gas-phase reaction CoCp(CO)(NH3) → CoCp(NH3) + CO; a collision-limit estimate on r²SCAN-D4//PBE0-D3(BJ) (remark: not checked against measurements; a ground state's spin is unsure); upper-limit estimate of log10(k_∞ / s⁻¹) at T = 200 °C: -0.5; upper-limit estimate of log10(k_∞ / s⁻¹) at T = 300 °C: 2.6; upper-limit estimate of log10(k_∞ / s⁻¹) at T = 400 °C: 4.7
HfO2:(Ga,Nb) in the polar Pca2₁ phase, on 12.5% and 12.5% of cation sites respectively, stress-free, one quasi-random Hf24Ga4Nb4O64 cell, uniform polarization reversal through the tetragonal structure; PBEsol (remark: not checked against measurements; the tetragonal structure is distorted); switching barrier E_b: 20.2 meV per formula unit; energy offset of the reversed-polarization state from the starting state, without dopant migration: -6.2 meV per formula unit; spontaneous polarization P_s (half the switched charge along c): 44.2 μC/cm2
amorphous InGaZnO4 with 6.9 OH per nm², C atom (in C5HF6O2; bonded to H and 2 C) of reacted hexafluoroacetylacetone (enol) (split into C5HF6O2 (on Ga) and H (on O)), coverage 0.86 per nm²; PBEsol ΔSCF on r²SCAN+rVV10 geometries (remark: its lab check passed, but had no case like this; one small patch, and a learned potential made the glass; the surface is metastable, as it has a lower form; other products may be lower; less sure, as electrons probably drifted into a level that the hole pulls down); BE(C 1s) relative to E_vac of the surface prior to adsorption (single-line experimental calibration): 290.04 eV
N vacancy in a stack of monoclinic HfO2(010) between TiN(001) electrodes with 7.5 more O per nm², 4.4 Å inside the electrode from interface 1, at a site bonded to 6 Ti, 9.4×10¹³ per cm²; r²SCAN (remark: one site in one model; only its sign was checked against measurements); electron Schottky barrier shift (positive if the effective work function rises): -0.01 eV
dissociation of adsorbed Ti(C2H5)Br3 into adsorbed Ti(C2H4)Br3 and an adsorbed H atom on Al-terminated γ-TiAl(110); optB88-vdW//rev-vdW-DF2 (remark: this method puts whole depositions too far uphill); reaction energy for separately adsorbed reactants and products: 0.08 eV
amorphous In-Ga-Zn oxide (In:Ga:Zn = 1:1:4), Ga atom (bonded to 4 O; 3.10 Å from the defect) at interstitial H (charge -1; as a hydroxyl; nearest metals Zn at 2.4 Å, Zn at 2.4 Å, Ga at 3.1 Å, In at 3.4 Å and Ga at 3.4 Å); r²SCAN (remark: such values missed their lab check; a learned potential made the glass; metals trap two of the electrons, and in HSE06 such forms are almost never as stable as charge +1); ⁷¹Ga QCC (C_Q): 11.7 MHz; electric field gradient asymmetry parameter: 0.54
reaction 4 Al(CH3)3(g) + RhCl3(g) → RhAl(s) + 3 Al(CH3)2Cl(g) + 6 CH3(g); rev-vdW-DF2 (remark: this method missed its lab check, putting depositions too far uphill); ΔE_rxn (electronic): 2.36 eV; Gibbs reaction energy at 200 °C, all gases at 1 bar each: -0.50 eV; Gibbs reaction energy at 300 °C, all gases at 1 bar each: -1.00 eV; Gibbs reaction energy at 400 °C, all gases at 1 bar each: -1.49 eV
amorphous In-Ga-Zn oxide (In:Ga:Zn = 1:3:2), O atom (bonded to 1 In, 1 Ga and 2 Zn; 2.53 Å from the defect) at an O vacancy (charge 0; the missing O was bonded to 1 In and 2 Ga; nearest metals Ga at 1.5 Å, Ga at 1.6 Å, In at 2.7 Å, Zn at 3.3 Å and In at 3.5 Å); HSE06 on r²SCAN geometries (remark: such values missed their lab check; a learned potential made the glass); ¹⁷O quadrupole coupling C_Q (eQV_zz/h): 2.50 MHz
gas-phase dissociation of the loosely bound CH2ClBr⁻ complex into CHClBr⁻ and H; ωB97M-V//ωB97X-D3(BJ) (remark: not checked against measurements); dissociation energy D_0: 3.45 eV
Mo(CO)6 on 4H-SiC(0001) terminated by one OH group per surface Si atom, coverage 1.02 per nm², intact; RPBE-D3//r²SCAN+rVV10 (remark: not checked against measurements; an idealized termination); adsorption energy (negative if bound): -0.38 eV
the gas-phase dissociative electron attachment e⁻ + BF → B⁻ + F; ωB97M-V//ωB97X-D3(BJ) (remark: not checked against measurements); thermochemical threshold E_th(0 K): 7.56 eV
gaseous Hf(CH2SiMe3)Cl3, name: trichloro(trimethylsilylmethyl)hafnium; binary-encounter-Bethe (BEB) theory on Hartree-Fock orbitals with an ωB97M-V threshold (remark: not checked against measurements; Hartree-Fock's electronic state may differ from DFT's); total ionization cross section at an incident electron energy of 10 eV: 0.0272 Å²; total ionization cross section at an incident electron energy of 12 eV: 0.339 Å²; total ionization cross section at an incident electron energy of 15 eV: 2.54 Å²; total ionization cross section at an incident electron energy of 20 eV: 9.17 Å²; total ionization cross section at an incident electron energy of 30 eV: 18.1 Å²; total ionization cross section at an incident electron energy of 50 eV: 25.2 Å²